Simulation summary

amorphous InGaZnO4 quenched at 3 K/ps, Ga atom (bonded to 5 O at 1.89 to 2.04 Å), sample 3, generated by quenching, no defect introduced by HSE06 on r²SCAN geometries (remark: such values missed their lab check; a learned potential made the glass; the sign means little, as η is near 1) => quadrupole coupling C_Q of ⁷¹Ga -8.9 MHz